Computed values

When triclinic Ba3Pt3F16 (P-1, triclinic) is calculated with r²SCAN, the enthalpy of formation is -2.7 eV per atom. We ran r²SCAN on orthorhombic YPt4Al (Pmma, orthorhombic) and found that its enthalpy of formation is -1.1 eV per atom.